formula; system; functional; remark; result
reaction Al(CH3CH(CH2)CH3)(EtCp)* → Al(CH3CH(CH2)CH3)* + (EtCp)* on Al-terminated RuAl(100); -; r²SCAN+rVV10//rev-vdW-DF2; the same calculation in rev-vdW-DF2 missed its lab check; energy barrier for the surface reaction from the adsorbed initial state 1.37 eV
chlorinated monoclinic HfO2(-111), with 2.3 terminal Cl and 6.9 bridging Cl per nm²; MoOCl4 adsorbed, 1.31 nm² cell, gas at 10 Pa; transition-state theory on r²SCAN+rVV10; "not checked against measurements; includes the strain of a crowded layer"; log₁₀ of the equilibrium fractional surface coverage of the undissociated molecule at 250 °C, reactions excluded -7.8